{"compound": "bare W(110)", "system": "reaction [C4H9S]* + Mo(NtBu)2(NMe2)2 → NMe2* + [C4H9S]Mo(NtBu)2(NMe2) (Mo(NtBu)2(NMe2)2 = bis(tert-butylimido)bis(dimethylamido)molybdenum) at a full inhibitor layer of butanethiol (bound by BuSH → C4H9S* + ½ H2; 6.1 per nm²), less one molecule per cell,, 1.48 nm² cell, gas at 10 Pa", "method": "transition-state theory on r2SCAN+rVV10", "remark": "not checked against measurements; from a constrained structure, not a true saddle; the reference layer relaxed to a lower form; with estimated vibrations", "log10(A / s⁻¹) for the reaction from the adsorbed state at 250 °C": 9.3, "base-10 logarithm of the unimolecular rate constant from the adsorbed state in s⁻¹ at 250 °C": -63.6}
{"compound": "clean TiN (100) facet", "system": "reaction CCTBA → Co2(CO)6* + C6H10* (CCTBA = dicobalt hexacarbonyl tert-butylacetylene) at a full inhibitor layer of butanethiol (bound by BuSH → C4H9S* + ½ H2; 5.6 per nm²), 1.78 nm² supercell, gas pressure 10 Pa", "method": "transition-state theory on r2SCAN+rVV10", "remark": "not checked against measurements; a structure isn't fully relaxed; a surface atom is drawn up, over an unknown barrier; from a constrained structure, not a true saddle; its electronic state is in doubt; the final products' energy is unknown; the reference layer relaxed to a lower form; with estimated vibrations", "log10 of the net rate per site in s⁻¹ at 150 °C, for this reaction in the absence of competing ones": -78.3, "log10 of the net rate per site in s⁻¹ at 250 °C, for this reaction in the absence of competing ones": -63.7, "log10 of the net rate per site in s⁻¹ at 350 °C, for this reaction in the absence of competing ones": -53.8}
{"compound": "amorphous HfO2 with 6.7 OH/nm²", "system": "tris(acetylacetonato)ruthenium adsorbed, A = 2.39 nm² per cell", "method": "HSE06-D3(BJ)//r2SCAN+rVV10", "remark": "not checked against measurements; one patch of a glass that a learned potential made", "adsorption energy of the intact molecule, negative when bound [eV]": -1.85}
{"compound": "amorphous SiO2 with 4.1 OH per nm²", "system": "reaction AlH3(NMe3) → AlH3* + NMe3 (AlH3(NMe3) = trihydrido(trimethylamine)aluminium) at a full inhibitor layer of (dimethylamino)trimethylsilane (bound by SiMe3(NMe2) + H* → SiC3H9* + C2H7N; 2.8 per nm²), 1.45 nm² cell, gas at 10 Pa", "method": "transition-state theory on HSE06-D3(BJ)//r2SCAN+rVV10", "remark": "not checked against measurements; from a constrained structure, not a true saddle; one patch of a glass that a learned potential made; the products lie above the transition state; the slab has a lower form; with estimated vibrations", "log10 of the net rate per site in s⁻¹ at 150 °C, for this reaction in the absence of competing ones": -2.9, "log10 of the net rate per site in s⁻¹ at 250 °C, for this reaction in the absence of competing ones": -1.7, "log10 of the net rate per site in s⁻¹ at 350 °C, for this reaction in the absence of competing ones": -1.0}
{"compound": "clean Cu(111) surface", "system": "bis(ethylcyclopentadienyl)ruthenium adsorbed on a full inhibitor layer of butylsilane (bound by SiH3(nBu) → SiC4H11* + ½ H2; 6.1 per nm²), A = 1.48 nm² per cell", "method": "transition-state theory on optB88-vdW//r2SCAN+rVV10", "remark": "not checked against measurements; with estimated vibrations", "log10 of the molecular desorption rate constant in s⁻¹ at 150 °C": 11.4, "log10 of the molecular desorption rate constant in s⁻¹ at 250 °C": 12.7}
{"compound": "clean Ru(10-10) surface", "system": "reaction [C5H14NSi]* + Ru(EtCp)2 → EtCp* + [C5H14NSi]Ru(EtCp)* (Ru(EtCp)2 = bis(ethylcyclopentadienyl)ruthenium) at a full inhibitor layer of (dimethylamino)trimethylsilane (bound by SiMe3(NMe2) → SiC5H14N* + ½ H2; 2.2 per nm²), 0.92 nm² supercell, gas pressure 10 Pa", "method": "transition-state theory on r2SCAN+rVV10", "remark": "not checked against measurements; from a constrained structure, not a true saddle; its electronic state is in doubt; r2SCAN+rVV10's magnetism here may be an artefact; with estimated vibrations", "log10(A / s⁻¹) for the reaction from the adsorbed state at 250 °C": 13.6, "base-10 logarithm of the unimolecular rate constant from the adsorbed state in s⁻¹ at 250 °C": -30.1}